First-principles data

## AlMnRh₂ (space group No. 123)
r2SCAN with spin–orbit coupling results
magnetocrystalline anisotropy coefficient: -0.17 MJ/m³
E_MCA: -0.059 meV per magnetic atom

## CuNi₁₂Pt₃ (space group No. 123)
r2SCAN with spin–orbit coupling results
magnetocrystalline anisotropy coefficient: 0.40 MJ/m³
E_MCA: 0.038 meV per magnetic atom
magnetic anisotropy field H_K: 1.5 T
κ (magnetic hardness): 1.09
upper limit of the energy product: 84 kJ/m³

## AuCoSb₂ (space group No. 164)
r2SCAN with spin–orbit coupling results
magnetocrystalline anisotropy coefficient: -0.11 MJ/m³
E_MCA: -0.053 meV per magnetic atom

## CaFe₄Si₄Zr (space group No. 123)
r2SCAN with spin–orbit coupling results
magnetocrystalline anisotropy coefficient: -0.29 MJ/m³
E_MCA: -0.067 meV per magnetic atom

## FeSc₃Te₂Zr₃ (space group No. 189)
r2SCAN with spin–orbit coupling results
magnetocrystalline anisotropy coefficient: 0.018 MJ/m³
E_MCA: 0.022 meV per magnetic atom

## Fe₂Ni (space group No. 71)
r2SCAN with spin–orbit coupling results
magnetocrystalline anisotropy coefficient: 0.82 MJ/m³
E_MCA: 0.059 meV per magnetic atom
magnetic anisotropy field H_K: 0.95 T
κ (magnetic hardness): 0.47
upper limit of the energy product: 933 kJ/m³

## Co₈HfZn₃ (space group No. 156)
r2SCAN with spin–orbit coupling results
magnetocrystalline anisotropy coefficient: 0.93 MJ/m³
E_MCA: 0.11 meV per magnetic atom
magnetic anisotropy field H_K: 2.4 T
κ (magnetic hardness): 1.12
upper limit of the energy product: 186 kJ/m³

## CoNi₅Pd₁₂ (space group No. 65)
r2SCAN with spin–orbit coupling results
magnetocrystalline anisotropy coefficient: 0.069 MJ/m³
E_MCA: 0.018 meV per magnetic atom

## Zr6FeSe2 (space group P-62m)
r2SCAN with spin–orbit coupling results
magnetocrystalline anisotropy coefficient: 0.30 MJ/m³
E_MCA: 0.33 meV per magnetic atom

## Al₂FePdPt₂Ti₂ (space group No. 115)
r2SCAN with spin–orbit coupling results
magnetocrystalline anisotropy coefficient: -0.54 MJ/m³
E_MCA: -0.39 meV per magnetic atom

## C₂CrY (space group No. 194)
r2SCAN with spin–orbit coupling results
magnetocrystalline anisotropy coefficient: 0.0097 MJ/m³
E_MCA: 0.0029 meV per magnetic atom

## CoRhPt6 (space group P4/mmm)
r2SCAN with spin–orbit coupling results
magnetocrystalline anisotropy coefficient: 1.24 MJ/m³
E_MCA: 0.91 meV per magnetic atom
magnetic anisotropy field H_K: 5.9 T
κ (magnetic hardness): 2.35
upper limit of the energy product: 56 kJ/m³

## CoNi₂Ta (space group No. 59)
r2SCAN with spin–orbit coupling results
magnetocrystalline anisotropy coefficient: 0.54 MJ/m³
E_MCA: 0.16 meV per magnetic atom

## Ni₇Pt₅ (space group No. 47)
r2SCAN with spin–orbit coupling results
magnetocrystalline anisotropy coefficient: 0.33 MJ/m³
E_MCA: 0.044 meV per magnetic atom
magnetic anisotropy field H_K: 1.3 T
κ (magnetic hardness): 1.05
upper limit of the energy product: 74 kJ/m³

## Ni3Pd12Zn (space group P4/mmm)
r2SCAN with spin–orbit coupling results
magnetocrystalline anisotropy coefficient: -0.019 MJ/m³
E_MCA: -0.0091 meV per magnetic atom

## Ti4MnRu3 (space group P4/mmm)
r2SCAN with spin–orbit coupling results
magnetocrystalline anisotropy coefficient: -0.20 MJ/m³
E_MCA: -0.15 meV per magnetic atom